DFT results

Sr₄PbTeSe₄ (No. 87) was studied in r²SCAN, where its volume per atom equals 32 Å3/atom.